DFT results

## CoAuSn4 [P4/mmm]
hybrid DFT (HSE06) results
average volume per atom: 22.0 Å³ per atom

## CsLiCdTe2 [I-4m2]
DFT-PBEsol results
bulk modulus B: 20 GPa

## A15 V3Pd [Pm-3n], Zn substituting for V, 1 in 24
DFT (r2SCAN) results
cell length a: 4.781 angstrom
⟨d⟩ from the doped site to its 14 NNs: 2.788 angstrom
relative change in volume per atom: -0.005 %

## tin disulfide [R-3m], Mg incorporated on the Sn sublattice (Mg_{Sn}) (site 1 of 2), 1 of 12 replaced
r2SCAN+rVV10 results
substitutional energy: 0.93 eV

## Zr4N3(1 0 0) [I4/mmm], slab thickness = 9.1 Å
r2SCAN+D3(BJ) results
workfunction: 2.72 eV

## chalcopyrite cadmium tin phosphide
evGW0@r2SCAN results
computed maximum gap around the Fermi energy: 0.921 eV
computed gap between the highest occupied and lowest unoccupied levels: 0.921 eV
lab value: band gap = 1.17 eV (chalcopyrite, direct, lowest interband transition A)

## MgScTiS4 [Imma], Hf incorporated on the Ti sublattice (Hf_{Ti}), 1 of 4 replaced
MS-PBEl results
density of states within about 0.4 eV of the Fermi energy: 0.194 states/eV per atom
electron spin polarization in an energy window around E_F: 75.05 %
total spin magnetic moment of the cell: 3.992 μ_B
highest spin moment of any atom: 1.042 μ_B

## MgCdHg3Te5(0 1 0) [Imm2], slab thickness = 4.6 Å
DFT-PBEsol results
electron affinity (EA): 3.77 eV

## Pd7Cu4Ga(10-10) [P-3m1], slab thickness = 11.0 Å
GAM results
remark: doubtful: it includes the strain energy of another functional's geometry
γ_surf: 1.32 J/m^2

## SnGe2Si4 [R3m], neutral Si vacancy (site 5 of 8), 42-atom cell
DFT (LDA) results
remark: doubtful: a label or description may not fit the structure that was computed
computed gap between the highest occupied and lowest unoccupied levels: 0.000 eV

## MgHf2Ni4Al(10-10) [P-3m1], slab thickness = 10.7 Å
hybrid DFT (HSE06) results
workfunction: 3.72 eV

## InAl3As2P2 [Pmm2]
hybrid DFT (HSE06) results
density: 3.707 g/cm^3
average nearest-neighbor distance ⟨d_NN⟩: 2.421 angstrom
cell length a: 4.002 angstrom
lattice parameter b: 8.035 angstrom
cell length c: 5.677 angstrom
average distance d_avg from Al to the 4 nearest atoms: 2.421 angstrom